{"formula": "amorphous In-Ga-Zn-O (In:Ga:Zn = 1:1:4)", "case": "O atom (neighbours Ga at 1.90 Å (which has 4 O), Zn at 1.94 Å (4 O), Zn at 1.98 Å (3 O), Zn at 2.05 Å (3 O); 3.17 Å from the defect) at an O vacancy (charge 0; the missing O was bonded to 4 Zn; nearest metals Zn at 1.5 Å, Zn at 1.8 Å, Zn at 1.9 Å, Zn at 3.2 Å and Zn at 3.3 Å), 1 eV broadening, energies calibrated against the measured ZnO peak", "xc": "r²SCAN with half a core hole", "remark": "such values missed their lab check; a learned potential made the glass", "O K-edge absorption onset at a cross section of 0.25 Mb [eV]": 532.42, "normalized first moment of the O K-edge XAS spectrum over 528–548 eV [eV]": 539.05, "O K-edge XANES peak energy (peak 1 of 4) [eV]": 534.3, "photon energy of O K-edge absorption peak 2 of 4 [eV]": 536.3, "position of the 3rd of 4 oxygen K-edge X-ray absorption peaks [eV]": 539.0, "O K-edge NEXAFS peak position (4th of 4) [eV]": 544.5}
{"formula": "acac/Mo(110)", "case": "1.12 nm² cell, acac: acetylacetonate", "xc": "rev-vdW-DF2", "electron work function at a surface coverage of 3.6 nm⁻² [eV]": 3.20, "average QTAIM (Bader) charge per adsorbate at 3.6 nm⁻² [e]": -1.63}
{"formula": "HCOOH/Ni(111) adsorption system", "xc": "optB88-vdW//rev-vdW-DF2", "remark": "the same calculation in rev-vdW-DF2 missed its lab check", "E_ads (negative if bound) [eV]": -0.71, "E_f [H₂O(g)/CH₄(g)/H₂(g) reference] [eV]": 1.19}
{"formula": "Ru(0001) with a top layer of composition Ru0.75W0.25", "xc": "RPBE", "remark": "the added element's arrangement is assumed", "workfunction [eV]": 4.87}